Calculated properties

ScZrP2 (R-3m), (11-20) facet, thickness t = 5.5 Å | HSE06 | workfunction: 4.04 eV
Ta3Mo (I4/mmm), (1 0 0) facet, thickness t = 9.2 Å | PBEsol | workfunction: 4.75 eV
USbSe (P4/nmm), (1 0 0) facet, thickness t = 8.2 Å | PBEsol | workfunction: 4.02 eV
Sc3Co2Si4 (C2/m), (010) surface, 7.8 Å film | vdW-DF3-opt2 | workfunction: 4.44 eV